Calculations on MgCd<sub>2</sub>ZnTe<sub>4</sub> (I-4) with DFT (PBE) yield an a of 6.485 Å and a length of lattice vector c of 12.97 Å.
Calculations on ScCuOTe (Pmm2) with DFT (PBEsol) yield an a of 3.859 Å, a cell length b of 4.070 Å and a length of lattice vector c of 4.508 Å.
With DFT (PBEsol), we obtain for the point defect As<sub>Sn</sub> in GeSiCSn (P3m1) (1 in 9) an a of 3.702 Å, a length of lattice vector c of 6.143 Å, an average distance from the impurity site to the 3 nearest atoms of 2.165 Å and a ΔV<sub>atom</sub>/V<sub>atom</sub> of -0.640 %.
With DFT (PBE), we obtain for F substituting for N in Zr4C3N (R-3m) (1 in 4) an a of 3.329 Å, a length of lattice vector c of 32.45 Å, an average distance from the impurity site to the 6 nearest atoms of 2.476 Å and a ΔV<sub>atom</sub>/V<sub>atom</sub> of 1.023 %.
Calculations on the point defect Cl<sub>S</sub> (next to 3 Sn) in TiSnS<sub>2</sub>Se<sub>2</sub> (P3m1) (1 in 8) with r2SCAN+D3(BJ) yield an a of 3.635 Å, a length of lattice vector c of 12.04 Å, an average distance from the impurity site to the 3 nearest atoms of 2.731 Å and a ΔV<sub>atom</sub>/V<sub>atom</sub> of 0.702 %.
With PBE+D3(BJ), we obtain for N at the S position (next to 2 Mo and 1 Ti) in TiMo2ReS8 (Pmm2) (1 out of 16) an a of 3.183 Å, a cell length b of 11.66 Å, a length of lattice vector c of 5.482 Å, an average distance from the impurity site to the 3 nearest atoms of 1.978 Å and a ΔV<sub>atom</sub>/V<sub>atom</sub> of -0.834 %.
Calculations on Ti<sub>2</sub>NO (R-3m) with DFT (PBEsol) yield an a of 2.985 Å, a length of lattice vector c of 14.78 Å, a calculated density of 5.493 g/cm³, a nearest-neighbor distance averaged over all atoms of 2.083 Å and a shortest interatomic distance of 2.044 Å.
Calculations on In<sub>2</sub>GaAsSb<sub>2</sub> (Pm) with DFT (PBE) yield an a of 7.784 Å, a cell length b of 4.483 Å and a length of lattice vector c of 11.01 Å.